Simulation summary

With transition-state theory on r2SCAN+rVV10, we obtain for the reaction O-[C3H9Si]* + InMe3 → O-InMe2* + [C3H9Si]Me (InMe3 = trimethylindium) at a full inhibitor layer of (dimethylamino)trimethylsilane (bound by SiMe3(NMe2) + H* → SiC3H9* + C2H7N; 2.8 per nm²) on non-crystalline SiO₂ with 4.1 surface OH groups per square nanometer (1.45 nm² cell, gas at 10 Pa) (remark: not checked against measurements; one patch of a glass that a learned potential made; the slab has a lower form; with estimated vibrations) a log10 of the net rate per site in s⁻¹ at 150 °C, ignoring competing reactions of -21.9, a log10 of the net rate per site in s⁻¹ at 250 °C, ignoring competing reactions of -18.3 and a log10 of the net rate per site in s⁻¹ at 350 °C, ignoring competing reactions of -15.8.

Calculations on the reaction O-[C3H9Si]* + Hf(NMe2)4 → O-Hf(NMe2)3* + [C3H9Si]NMe2 (Hf(NMe2)4 = tetrakis(dimethylamido)hafnium) at a full inhibitor layer of (dimethylamino)trimethylsilane (bound by SiMe3(NMe2) + H* → SiC3H9* + C2H7N; 3.0 per nm²), less one molecule per cell, on hydroxylated monoclinic ZrO2(-111), with 4.5 bridging OH per nm² (1.33 nm² cell, gas at 10 Pa) with transition-state theory on optB88-vdW//r2SCAN+rVV10 (remark: not checked against measurements; from a constrained structure, not a true saddle; the separated products may be too high; with estimated vibrations) yield a log10 of the net rate per site in s⁻¹ at 150 °C, ignoring competing reactions of -18.3, a log10 of the net rate per site in s⁻¹ at 250 °C, ignoring competing reactions of -16.0 and a log10 of the net rate per site in s⁻¹ at 350 °C, ignoring competing reactions of -14.4.

With transition-state theory on rev-vdW-DF2//r2SCAN+rVV10, we obtain for the reaction O-H* + Hf(NMe2)4 → O-Hf(NMe2)3* + HNMe2 (Hf(NMe2)4 = tetrakis(dimethylamido)hafnium) at a full inhibitor layer of ethanol (bound by EtOH + OH* → C2H5O* + H2O; 5.4 per nm²) on non-crystalline Al₂O₃ with 7.2 surface OH groups per square nanometer (1.11 nm² cell, gas at 10 Pa) (remark: not checked against measurements; a surface atom is drawn up, over an unknown barrier; from a constrained structure, not a true saddle; one patch of a glass that a learned potential made; the slab has a lower form; the top may be a constrained point on the way into the layer; with estimated vibrations) a log10 of the net rate per site in s⁻¹ at 150 °C, ignoring competing reactions of -15.8, a log10 of the net rate per site in s⁻¹ at 250 °C, ignoring competing reactions of -13.9 and a log10 of the net rate per site in s⁻¹ at 350 °C, ignoring competing reactions of -12.5.

Calculations on the reaction Hf(MeCp)2Me(OMe) → C14H19HfO* + H* (by C-H scission; Hf(MeCp)2Me(OMe) = methoxo(methyl)bis(methylcyclopentadienyl)hafnium) at a full inhibitor layer of aniline (bound by aniline → C6H6N* + ½ H2; 1.9 per nm²) on bare Ru(0001) surface (1.57 nm² cell, gas at 10 Pa) with transition-state theory on rev-vdW-DF2//r2SCAN+rVV10 (remark: not checked against measurements; assumes that the H is carried off; with estimated vibrations) yield a log10 of the net rate per site in s⁻¹ at 150 °C, ignoring competing reactions of 0.5, a log10 of the net rate per site in s⁻¹ at 250 °C, ignoring competing reactions of -0.5 and a log10 of the net rate per site in s⁻¹ at 350 °C, ignoring competing reactions of -1.1.